We ran HISS on iron in an interstitial position (Fe_{i}) in beta-trisilicon tetranitride (total magnetic moment 2 μB for q = -2 and 1 μB for q = -3) (remark: the same atoms are lower as another defect; may be a broken-symmetry spin state; such values missed their lab check) and found that its vertical optical transition energy for electron ionization at q = -3 is 1.17 eV and its vertical emission energy for radiative capture of a hole by the defect in charge state -3 is 5.46 eV.

We ran r²SCAN on Ir on Hf's site in monoclinic HfO2 (space group P21/c) (net spin 3 μB at charge +2 and 2 μB at charge +1, in a metastable form at charge +1) (remark: the spin is unsure; the host also self-traps holes; such energies were too low in their lab check) and found that its vertical valence-band-to-defect transition energy, initial charge +2 is 1.17 eV.

When interstitial N in beta-Ga2O3 (space group C2/m) (net spin 1 μB at charge 0 and 0 μB at charge -1, in a metastable form at charge -1) is calculated with HISS (remark: such values missed their lab check), the vertical optical transition energy for electron ionization at q = -1 is 2.38 eV.

We ran DD-r2SCAN on the complex formed by a zinc-on-gallium antisite and an oxygen vacancy (Zn_{Ga}–V_{O}) in indium gallium zinc oxide (InGaZnO4) (space group P2/m, monoclinic) (cation-ordered structure, O site coordinated by 2 Ga + 2 Zn (mean distance 1.99 Å), total magnetic moment 1 μB for q = 0 and 0 μB for q = -1) (remark: one charge is never the lowest (negative U); such values missed their lab check) and found that its vertical optical transition energy for electron ionization at q = -1 is 1.81 eV and its vertical emission energy for radiative capture of a hole by the defect in charge state -1 is 2.27 eV.

When a substitutional selenium impurity at the carbon site (Se_{C}) in 4H-carborundum (at the h site of C, total magnetic moment 0 μ_B for q = +2 and 1 μ_B for q = +1) is calculated with DD-r2SCAN (remark: such values missed their lab check), the vertical optical transition energy for electron ionization at q = +1 is 1.64 eV and the vertical emission energy for radiative capture of a hole by the defect in charge state +1 is 1.86 eV.

We ran r²SCAN on a substitutional osmium impurity at the zirconium site (Os_{Zr}) in monoclinic zirconium oxide (space group P21/c, monoclinic) (total magnetic moment 1 μB for q = -1 and 0 μB for q = -2) (remark: such energies were too low in their lab check) and found that its vertical optical transition energy for electron ionization at q = -2 is 1.53 eV.

We ran r²SCAN on interstitial N in wurtzite GaN (space group P63mc) (net spin 1 μB at charge 0 and 0 μB at charge -1) (remark: such energies were too low in their lab check) and found that its vertical optical transition energy for electron ionization at q = -1 is 0.98 eV and its vertical emission energy for radiative capture of a hole by the defect in charge state -1 is 1.38 eV.

We ran r²SCAN on nitrogen on a lattice site (N_{Si}) in elemental silicon (Si) (total magnetic moment 1 μB for q = 0 and 0 μB for q = -1) (remark: such energies were too low in their lab check) and found that its vertical optical transition energy for electron ionization at q = -1 is 0.29 eV and its vertical emission energy for radiative capture of a hole by the defect in charge state -1 is 0.48 eV.